At the transition-state theory on rev-vdW-DF2//r2SCAN+rVV10 level, the reaction O-H* + MoO2Cl2 → O-MoO2Cl* + HCl at a full inhibitor layer of bis(dimethylamino)dimethylsilane (bound by SiMe2(NMe2)2 + H* → SiC4H12N* + C2H7N; 0.7 per nm²) on methyl-functionalized amorphous SiO2 (model of SiOCH) with 2.8 Si-CH3/nm² and 1.4 OH/nm² (1.45 nm² periodic slab, gas held at 10 Pa) (remark: not checked against measurements; one patch of a glass that a learned potential made; the slab may have a lower form; with estimated vibrations) shows a log10 of the net turnover frequency in s⁻¹ at 250 °C, neglecting competing reactions of -6.6, a log10 of the net turnover frequency in s⁻¹ at 400 °C, neglecting competing reactions of -5.2 and a log10 of the net turnover frequency in s⁻¹ at 550 °C, neglecting competing reactions of -4.2.